HSE06 gives a vacant As site complexed with a vacant Ga site in gallium(III) arsenide (GaAs) (charge -1, spin 1/2, about Cs symmetry, nucleus: As with 4 Ga at 2.44 to 2.49 Å, 2.47 Å from the atom with the most spin, mean of 2 alike) (remark: this charge is never the stable one; the sign means little, as η is near 1) a ⁷⁵As nuclear quadrupole coupling constant of 31.9 MHz and an EFG asymmetry (Vxx − Vyy)/Vzz of 1.